Computed values

Calculations on TaAg8 in I4/mmm (at 8 GPa) with r²SCAN yield an electronic DOS in a window of about ±0.2 eV centered on the Fermi energy of 0.367 states/eV per atom.

Calculations on PbCd2Se2Te in P3m1 (on the lattice of PbSn2Se2Te) with DFT-LDA yield an electronic DOS in a window of about ±0.2 eV centered on the Fermi energy of 0.080 states/eV per atom.

Calculations on LaB6 in Pm-3m with MS0 yield an electronic DOS in a window of about ±0.2 eV centered on the Fermi energy of 0.128 states/eV per atom.

With r²SCAN, we obtain for Ru5Ge in Cmmm (+4.5% shear strain between [001] and [100]) an electronic DOS in a window of about ±0.2 eV centered on the Fermi energy of 1.055 states/eV per atom, an E(ε) − E(0) of 17.22 meV/atom and a shear stress of 8.780 GPa.

Calculations on TiPtSi2 in Pmmm (-2% uniaxial strain along [010]) with LAK yield an electronic DOS in a window of about ±0.2 eV centered on the Fermi energy of 0.525 states/eV per atom, an avg. Fermi velocity vF of 5.136 10⁵ m/s, an E(ε) − E(0) of 0.754 meV/atom and an applied uniaxial stress (σ > 0 for tension) of -0.953 GPa.

Calculations on Y2Co5Sb2 in P4/mmm with MS-PBEl yield an electronic DOS in a window of about ±0.2 eV centered on the Fermi energy of 0.489 states/eV per atom, a spin polarization near the Fermi level of -13.52 % and a largest atomic spin magnetic moment of 1.781 μB.

With HSE, we obtain for Li2PdAl in F-43m an electronic DOS in a window of about ±0.2 eV centered on the Fermi energy of 0.308 states/eV per atom and an avg. Fermi velocity vF of 10.27 10⁵ m/s.

Calculations on TaRh in P4/nmm with rSCAN yield an electronic DOS in a window of about ±0.2 eV centered on the Fermi energy of 0.850 states/eV per atom and an avg. Fermi velocity vF of 3.901 10⁵ m/s.